Simulation summary

According to RPBE, Si substituting for Co at the asymmetric 61.9° grain boundary (1 -5 5)/(-7 -1 1) (Σ17) in fluorite CoSi2 (lowest-energy candidate structure, antisites per unit area: 3.96 nm⁻²) (remark: not checked against measurements) has a per-antisite average segregation energy relative to a bulk CoSi2 substitutional site (negative values favour segregation) of -0.41 eV.